crystal & symmetry & system & theory & remark & result \\
\hline
Ba2RuRhSn2 & P-4m2, tetragonal & - & HSE06 hybrid DFT & - & min. optical phonon freq. at Γ (imag. as negative) 67.72 cm⁻¹ \\
CuAlSe2 & P42/m, tetragonal & +2.25% (001) biaxial strain & SOGGA & - & min. optical phonon freq. at Γ (imag. as negative) 44.33 cm⁻¹ \\
LiLaSTe & P3m1, trigonal & - & MACE-MPA-0 (machine-learned potential) & - & min. optical phonon freq. at Γ (imag. as negative) 75.61 cm⁻¹ \\
Zr4Nb4SiGe3 & I4mm, tetragonal & - & r2SCAN meta-GGA & - & min. optical phonon freq. at Γ (imag. as negative) 88.14 cm⁻¹ \\
Rb2NaAsF6 & Fm-3m & - & DFT (PBEsol) & - & min. optical phonon freq. at Γ (imag. as negative) 30.48 cm⁻¹; mean clamped-ion dielectric constant 2.420; polarization-averaged long-wavelength refractive index 1.556; ne − no 0.000 \\
BeMg3Se4 & I-42m, tetragonal & - & PET-MAD-S 1.6 (machine-learned potential) & - & min. optical phonon freq. at Γ (imag. as negative) 92.40 cm⁻¹ \\
Mg2PbZnSe4 & I-42m & - & HSE06 hybrid DFT & - & min. optical phonon freq. at Γ (imag. as negative) 54.39 cm⁻¹ \\
CuAu5 & Cmmm, orthorhombic & - & r2SCAN meta-GGA & - & min. optical phonon freq. at Γ (imag. as negative) 58.15 cm⁻¹ \\
Sr3CaBr8 & I4/mmm, tetragonal & - & DFT (PBEsol) & - & min. optical phonon freq. at Γ (imag. as negative) 14.37 cm⁻¹; mean clamped-ion dielectric constant 3.500; polarization-averaged long-wavelength refractive index 1.871; ne − no -0.001 \\
RbYTe2 & R-3m, rhombohedral & - & PET-OMat-S (machine-learned potential) & - & min. optical phonon freq. at Γ (imag. as negative) 60.64 cm⁻¹ \\
HgCd3S2Te2 & P3m1, trigonal & - & MACE-MPA-0 (machine-learned potential) & - & min. optical phonon freq. at Γ (imag. as negative) 22.91 cm⁻¹ \\
γ-GaSe & - & - & BEEF-vdW & doubtful: the differences between the cells may be largely numerical noise or rounding & min. optical phonon freq. at Γ (imag. as negative) 38.26 cm⁻¹ \\
Cd3BeSe4 & R3m, rhombohedral & - & r2SCAN meta-GGA & - & min. optical phonon freq. at Γ (imag. as negative) 26.57 cm⁻¹ \\
Cs3Au2I & Immm, orthorhombic & - & HSE06 hybrid DFT & - & min. optical phonon freq. at Γ (imag. as negative) 26.08 cm⁻¹ \\
ZrZnCu4 & F-43m, cubic & - & HSE06 hybrid DFT & - & min. optical phonon freq. at Γ (imag. as negative) 97.82 cm⁻¹ \\
Sn2S3Te & P3m1 & - & DFT-LDA & - & min. optical phonon freq. at Γ (imag. as negative) 26.56 cm⁻¹ \\
Al3NP2 & Imm2, orthorhombic & pressure: 5 GPa & r2SCAN meta-GGA & - & min. optical phonon freq. at Γ (imag. as negative) 153.2 cm⁻¹ \\
In2Ga2PAs3 & P3m1, trigonal & - & PET-OMAD-S (machine-learned potential) & - & min. optical phonon freq. at Γ (imag. as negative) 35.95 cm⁻¹ \\
BeAg2TiS4 & I-42m, tetragonal & - & DFT (PBEsol) & - & min. optical phonon freq. at Γ (imag. as negative) 46.67 cm⁻¹ \\
AlInGaBAs4 & Pm, monoclinic & - & DFT-LDA & - & min. optical phonon freq. at Γ (imag. as negative) 53.52 cm⁻¹ \\
MgHfPtZn & F-43m, cubic & +1.5% (001) biaxial strain & MACE-MPA-0 (machine-learned potential) & - & min. optical phonon freq. at Γ (imag. as negative) 84.18 cm⁻¹ \\
delta-NbNi3 & - & -1.6% (010) biaxial strain & DFT (PBEsol) & - & min. optical phonon freq. at Γ (imag. as negative) 154.0 cm⁻¹ \\
AlBP2 & P-4m2 & at 4 GPa & PET-MAD-S 1.6 (machine-learned potential) & - & min. optical phonon freq. at Γ (imag. as negative) 200.2 cm⁻¹ \\
CuV2Te4 & C2/m, monoclinic & - & DFT (PBEsol) & - & min. optical phonon freq. at Γ (imag. as negative) 64.18 cm⁻¹ \\